DFT results

Compound  Case  Theory  Remark  Result
rock-salt MgO with 4 Be for Mg in 16 formula units  one quasi-random cell, (001) film at -1% biaxial strain, space group P1  DD-PBE0 on r²SCAN+rVV10 geometries  not checked against measurements  calculated E_g 8.0 eV
Hf₀.₅Zr₀.₅O₂ with the monoclinic P21/c structure, Mg acceptors on 3.12% of the cation sublattice, O-site vacancies (1.56%) providing charge compensation  zero stress, one Zr₁₆Hf₁₅MgO₆₃ special quasirandom structure (SQS)  r²SCAN+rVV10  not checked against measurements  calculated E_g (counting any defect levels) 4.3 eV
perovskite SrZrO3  (001) film at -1% biaxial strain, space group P21/m  HSE06 on r²SCAN+rVV10 geometries  not checked against measurements  calculated E_g 5.4 eV
perovskite compound SrHfO₃  pseudomorphic (001) layer, equibiaxial strain -1%, crystal symmetry P21/m  HSE06 on r²SCAN+rVV10 geometries  not checked against measurements  calculated E_g 5.9 eV
ZrO₂ with the monoclinic P21/c structure, Mn acceptors on 9.38% of the cation sublattice, O-site vacancies (4.69%) providing charge compensation  zero stress, one Zr₂₉Mn₃O₆₁ special quasirandom structure (SQS)  hybrid DFT (HSE06)  not checked against measurements  calculated E_g (counting any defect levels) 3.4 eV
brookite TiO2 with 3 Ge for Ti in 8 formula units  one quasi-random cell, stress-free, space group P1  HSE06 on r²SCAN+rVV10 geometries  not checked against measurements; the brookite cell's phonons weren't tested  calculated E_g 4.2 eV
Lu-substituted Al₀.₈₃Sc₀.₁₇N in the zinc blende structure, with a Lu cation site fraction of 2.08%  zero stress, one Al₃₉Sc₈LuN₄₈ special quasirandom structure (SQS)  HSE06 on r²SCAN+rVV10 geometries  this method missed its lab check  calculated E_g (counting any defect levels) 4.1 eV
5-layer stack of MoS2 in AbA BcB AbA BcB CbC stacking  sites labeled bottom to top, uppercase for anions and lowercase for cations  HSE06 on r²SCAN+rVV10 geometries  not checked against measurements  calculated E_g 1.5 eV